Simulation summary

orthorhombic FeIr₂Co [Pmmn, orthorhombic] / PBEsol (remark: doubtful) / net magnetic moment μ 0.60 Bohr magnetons per atom
Pt2Ni3Pb4 [P3m1], -0.75% biaxial strain in the (0001) plane / PBEsol / average volume per atom 18.5 A^3/atom
monoclinic Co₃Au₃Sn₂ [Pm, monoclinic], -2% uniaxial strain along [010] / r2SCAN / net magnetic moment μ 0.00 Bohr magnetons per atom
orthorhombic Sr₃Ca₃Zn₂ [Pmmm, orthorhombic] / r2SCAN / density of states N(E) averaged over approximately EF ± 0.4 eV 0.917 states/eV per atom / energy relative to the ordered Pmma structure -3.289 meV per atom
hexagonal ZnAu₂Ga [P6₃/mmc, hexagonal] / r2SCAN / ΔHf -0.14 eV atom⁻¹
cubic NbRu₂In [Fm3̄m, cubic] / PBEsol / Poisson's ratio (Voigt–Reuss–Hill average) 0.305 / longitudinal acoustic velocity (polycrystalline average) 5.883 km s⁻¹ / polycrystalline transverse sound velocity 3.116 km s⁻¹ / ΘD (elastic) 414.4 K
Cs4SnO4 [C2/m] / HSE06 / calculated smallest valence-to-conduction band gap at the same k-point 2.735 eV
rhombohedral Mg₂HfPO₆ [R3, rhombohedral] / SevenNet-0 (machine-learned potential) (remark: without LO-TO splitting) / highest optical phonon frequency at Γ 770 cm^-1
HgPbSe [P3m1] / PBEsol / elastic stiffness constant C44 16.75 GPa / Poisson's ratio (Voigt–Reuss–Hill average) 0.289 / longitudinal acoustic velocity (polycrystalline average) 2.052 km s⁻¹ / polycrystalline transverse sound velocity 1.119 km s⁻¹ / ΘD (elastic) 121.9 K
orthorhombic BeHgMgS₃ [Imm2, orthorhombic] / rSCAN (remark: doubtful: it includes the strain energy of another functional's geometry) / ΔHf -0.95 eV atom⁻¹
rhombohedral P, -3% biaxial strain in the (0001) plane, other dimensions held / rev-vdW-DF2 / density of states N(E) averaged over approximately EF ± 0.2 eV 0.189 states/eV per atom / Fermi velocity averaged over the Fermi surface 7.342 10⁵ m/s / E_strain 20.91 meV per atom / average in-plane normal stress (+ tensile, − compressive) -7.114 GPa
monoclinic C₂H₆Zn [P2₁/c, monoclinic], at 3 GPa / HSE06+D3 / electron effective mass 0.91 mₑ
tetragonal GdAu₂Si₂ [P4/nmm, tetragonal] / r2SCAN / net magnetic moment μ 1.41 Bohr magnetons per atom
orthorhombic CdSnAs₂ [Pmm2, orthorhombic] / PBEsol / energy relative to the ordered I4̄2d structure 20.99 meV per atom
SiH8 [I-4m2], at 1 GPa / vdW-DF-C09 / calculated energy band gap 6.41 eV
Zn2Cd2SSe3 [P-421m] / LDA / calculated smallest valence-to-conduction band gap at the same k-point 0.824 eV
CoRh [P4/nmm] / HSE06 / calculated energy band gap 0.00 eV
cubic Sr₃NiO₄ [Pm3̄m, cubic], on the lattice of Sr3PbO4 / PBEsol+U / max. atomic spin moment ms 1.866 μB
rhombohedral Ta₄Mo [R3̄m, rhombohedral] / SG4 / average volume per atom 17.2 A^3/atom
monoclinic Si₃Ge₄ [C2/m, monoclinic], at 4 GPa / r2SCAN / calculated energy band gap 0.71 eV
WMo2TiSe8 [P3m1] / optB86b-vdW / density of states N(E) averaged over approximately EF ± 0.4 eV 0.180 states/eV per atom
Mg2Hg3SeSTe3 [C2221] / PET-OMAD-S+D3(BJ) (machine-learned potential) / average volume per atom 29.7 A^3/atom
tetragonal Pt₃Ni₄Cu [I4/mmm, tetragonal], at 5 GPa / AM05+SOC / density of states N(E) averaged over approximately EF ± 0.2 eV 1.576 states/eV per atom / max. atomic spin moment ms 0.421 μB / maximum absolute m_orb over all atomic sites 0.068 μB
CoRu2Pd [P4/mmm] / PBEsol / average volume per atom 12.8 A^3/atom
Nb6FeBi2 [P-62m] / PBEsol (remark: without LO-TO splitting) / highest optical phonon frequency at Γ 249 cm^-1
rhombohedral YNiAl₄Si₂ [R3̄m, rhombohedral] / r²SCAN+rVV10 / average volume per atom 18.0 A^3/atom
orthorhombic NiPt₂ [Cmmm, orthorhombic] / PBEsol / density of states N(E) averaged over approximately EF ± 0.2 eV 1.696 states/eV per atom / DOS spin polarization near EF -34.95 % / max. atomic spin moment ms 0.592 μB
monoclinic Sn₄Se₃S [C2, monoclinic] / HSE06 / ΔHf -0.22 eV atom⁻¹
rhombohedral In₆GaN₂Sb₅ [R3m, rhombohedral] / PBEsol / average volume per atom 28.1 A^3/atom
orthorhombic Zn₃HgS₄ [Pmm2, orthorhombic] / PBEsol / ΔHf -0.64 eV atom⁻¹
rhombohedral Sc₂NiVO₆ [R3, rhombohedral] / PBEsol+DMFT / calculated energy band gap 0.64 eV
monoclinic C₄H₉PO₄Se [Pc, monoclinic] / HSE06+D3 / length of lattice vector a 7.361 Å / cell parameter along the b axis 5.188 Å / c-axis length 13.48 Å / density 1.786 g/cm³ / average distance from each atom to its closest neighbor 1.252 Å / lattice parameter β (conventional cell) 123.4 °